Computed values

crystal & space group & theory & remark & formation enthalpy [eV per atom] \\
\hline
La6Te3SeS2 & C2/m & GGA-PBEsol & - & -1.9 \\
Co$_2$IrNi$_3$GeSi$_5$ & Pmm2 & revTPSS & doubtful: it includes the strain energy of another functional's geometry & -0.5 \\
Zr$_2$Sn & I4/mmm & WC & doubtful: it includes the strain energy of another functional's geometry & -0.5 \\
InAl$_4$As$_2$Sb$_3$ & R3m & DFT-LDA & doubtful: it includes the strain energy of another functional's geometry & -0.2 \\